r2SCAN+rVV10 predicts that C2H8N10O4 [#14] has an electron effective mass for density of states calculations of 14 m_e, an effective density of states for electrons at room temperature of 1.3e+21 cm^-3, an energy offset of the second conduction band from the first of 0.00 eV, an effective mass of a hole (m*_h) of 13 m_e, a hole density-of-states effective mass of 16 m_e and an effective DOS N_v (T = 300 K) of 1.5e+21 cm^-3.
r2SCAN+U predicts that Rb4CoSi2O7 [#2] has an electron effective mass for density of states calculations of 13 m_e, an effective density of states for electrons at room temperature of 1.2e+21 cm^-3, an energy separation to the next conduction band of the same spin of 0.03 eV, an exchange splitting between the conduction band minima of the two spin channels of 0.13 eV, an effective mass of a hole (m*_h) of 7.2 m_e and a hole density-of-states effective mass of 6.9 m_e.
r2SCAN gives Bi3In5O12 [Ia-3d] an electron effective mass for density of states calculations of 7.8 m_e, an effective density of states for electrons at room temperature of 5.5e+20 cm^-3, an energy offset of the second conduction band from the first of 0.00 eV, an effective mass of a hole (m*_h) of 3.6 m_e, a hole density-of-states effective mass of 4.4 m_e and an effective DOS N_v (T = 300 K) of 2.3e+20 cm^-3.
r2SCAN+rVV10 predicts that CaBiS2F [#129] has an electron effective mass for density of states calculations of 1.1 m_e, an effective density of states for electrons at room temperature of 2.9e+19 cm^-3, an energy offset of the second conduction band from the first of 0.00 eV, an effective mass of a hole (m*_h) of 0.18 m_e, a hole density-of-states effective mass of 1.2 m_e and an effective DOS N_v (T = 300 K) of 3.2e+19 cm^-3.
r2SCAN gives CeCuS2 [#14] an electron effective mass for density of states calculations of 4.2 m_e, an effective density of states for electrons at room temperature of 2.1e+20 cm^-3, an energy separation to the next conduction band of the same spin of 0.00 eV, an exchange splitting between the conduction band minima of the two spin channels of 0.24 eV, an effective mass of a hole (m*_h) of 9.8 m_e and a hole density-of-states effective mass of 4.9 m_e.
As measured, Ru2Si3 (orthorhombic, Pbcn) has a hole mass of 7.5 m_e (Hall mobility and Seebeck). r2SCAN gives tetragonal Ru2Si3 an electron effective mass for density of states calculations of 1.6 m_e, an effective density of states for electrons at room temperature of 5.1e+19 cm^-3, an energy offset of the second conduction band from the first of 0.13 eV, an effective mass of a hole (m*_h) of 0.42 m_e, a hole density-of-states effective mass of 0.48 m_e and an effective DOS N_v (T = 300 K) of 8.3e+18 cm^-3.
r2SCAN+rVV10 predicts that C10H8N4 [#2] has an electron effective mass for density of states calculations of 5.5 m_e, an effective density of states for electrons at room temperature of 3.2e+20 cm^-3, an energy offset of the second conduction band from the first of 2.13 eV, an effective mass of a hole (m*_h) of 6.4 m_e, a hole density-of-states effective mass of 12 m_e and an effective DOS N_v (T = 300 K) of 9.8e+20 cm^-3.
r2SCAN gives GaBO3 [#62] an electron effective mass for density of states calculations of 0.53 m_e, an effective density of states for electrons at room temperature of 9.6e+18 cm^-3, an energy offset of the second conduction band from the first of 1.61 eV, an effective mass of a hole (m*_h) of 5.6 m_e, a hole density-of-states effective mass of 11 m_e and an effective DOS N_v (T = 300 K) of 9.2e+20 cm^-3.
r2SCAN predicts that CaLa2H8 [#71] has an electron effective mass for density of states calculations of 1.4 m_e, an effective density of states for electrons at room temperature of 4.1e+19 cm^-3, an energy offset of the second conduction band from the first of 1.36 eV, an effective mass of a hole (m*_h) of 0.48 m_e, a hole density-of-states effective mass of 0.87 m_e and an effective DOS N_v (T = 300 K) of 2e+19 cm^-3.
r2SCAN+U predicts that Pu2TiF8 [#12] has an electron effective mass for density of states calculations of 20 m_e, an effective density of states for electrons at room temperature of 2.3e+21 cm^-3, an energy separation to the next conduction band of the same spin of 0.09 eV, an effective mass of a hole (m*_h) of 24 m_e, a hole density-of-states effective mass of 18 m_e and an effective DOS N_v (T = 300 K) of 1.9e+21 cm^-3.
r2SCAN gives beta-VO(PO4) an electron effective mass for density of states calculations of 7.9 m_e, an effective density of states for electrons at room temperature of 5.6e+20 cm^-3, an energy offset of the second conduction band from the first of 0.01 eV, an effective mass of a hole (m*_h) of 3.1 m_e, a hole density-of-states effective mass of 5.9 m_e and an effective DOS N_v (T = 300 K) of 3.6e+20 cm^-3.
r2SCAN+rVV10 gives K2ThSe3 [#12] an electron effective mass for density of states calculations of 1.2 m_e, an effective density of states for electrons at room temperature of 3.2e+19 cm^-3, an energy offset of the second conduction band from the first of 0.20 eV, an effective mass of a hole (m*_h) of 3.8 m_e, a hole density-of-states effective mass of 8.6 m_e and an effective DOS N_v (T = 300 K) of 6.3e+20 cm^-3.
r2SCAN predicts that Fr3(B12H12)Cl [#166] has an electron effective mass for density of states calculations of 0.41 m_e, an effective density of states for electrons at room temperature of 6.6e+18 cm^-3, an energy offset of the second conduction band from the first of 0.71 eV, an effective mass of a hole (m*_h) of 2.7 m_e, a hole density-of-states effective mass of 16 m_e and an effective DOS N_v (T = 300 K) of 1.6e+21 cm^-3.
r2SCAN+rVV10 gives Rb3Sm2YTe6 [#12] an electron effective mass for density of states calculations of 1.3 m_e, an effective density of states for electrons at room temperature of 3.9e+19 cm^-3, an energy offset of the second conduction band from the first of 0.22 eV, an effective mass of a hole (m*_h) of 0.54 m_e, a hole density-of-states effective mass of 1.1 m_e and an effective DOS N_v (T = 300 K) of 2.7e+19 cm^-3.
r2SCAN gives CaCu2F9 [#150] an electron effective mass for density of states calculations of 20 m_e, an effective density of states for electrons at room temperature of 2.3e+21 cm^-3, an energy separation to the next conduction band of the same spin of 0.86 eV, an effective mass of a hole (m*_h) of 21 m_e, a hole density-of-states effective mass of 16 m_e and an effective DOS N_v (T = 300 K) of 1.6e+21 cm^-3.
When CuO (monoclinic, C2/c) is measured, the hole mass is 0.5 m_e (polycrystal, 4.2 K, polaron mass, photoexcited holes, 35 GHz, cyclotron resonance). r2SCAN predicts that CuO [#87] has an electron effective mass for density of states calculations of 1.9 m_e, an effective density of states for electrons at room temperature of 6.6e+19 cm^-3, an energy separation to the next conduction band of the same spin of 0.68 eV, an effective mass of a hole (m*_h) of 1.8 m_e, a hole density-of-states effective mass of 3.8 m_e and an effective DOS N_v (T = 300 K) of 1.9e+20 cm^-3.